| Compound | Case | Theory | Remark | ¹⁷O C_Q [MHz] |
|---|---|---|---|---|
| a-InGaZnO4 cooled at a rate of 270 × 10¹² K/s | O atom (bonded to 1 In, 1 Ga and 2 Zn; 3.47 Å from the defect) at an O vacancy (charge 0; the missing O was bonded to 1 In, 1 Ga and 2 Zn; nearest metals Zn at 1.7 Å, Zn at 1.7 Å, Ga at 1.7 Å, In at 2.4 Å and In at 3.4 Å) | HSE06 on r²SCAN geometries | such values missed their lab check; a learned potential made the glass; includes a lasting rearrangement of the glass | -3.60 |